1. MoO$_2$I on C/Mo(110) at an C precoverage of 8.9 atoms/nm², 1.12 nm² cell: rev-vdW-DF2 (remark: the surface itself rearranges; the layer rearranges into a higher form than its reference, and a lower one may exist; the layer has a lower arrangement that the search missed; may include a further rebuilding of the surface) q$_{ads}$ (Bader) -1.55 e, ΔΦ$_{ads}$ -0.35 eV
2. cyclo[C(CHCH$_3$)CHCHCHCH] adsorbed on Ir (111) pre-dosed with 3.9 N per nm², 1.03 nm² cell: rev-vdW-DF2 q$_{ads}$ (Bader) -0.05 e, ΔΦ$_{ads}$ -1.23 eV, maximum harmonic vibrational wavenumber of the adsorbate 3106 1/cm
3. SiI/TaSi$_2$(10$\bar{1}$2) (Si-terminated, Si precoverage 7.9 nm⁻²), 1.53 nm² cell: rev-vdW-DF2 (remark: the surface itself rearranges) q$_{ads}$ (Bader) 0.03 e, ΔΦ$_{ads}$ 0.03 eV, maximum harmonic vibrational wavenumber of the adsorbate 431 1/cm
4. chd adsorbed on Ru(0001) precovered with 1.9 (Cp) per nm², 1.59 nm² cell, chd: 1,3-cyclohexadiene: rev-vdW-DF2 q$_{ads}$ (Bader) -0.43 e, ΔΦ$_{ads}$ -0.34 eV, maximum harmonic vibrational wavenumber of the adsorbate 3044 1/cm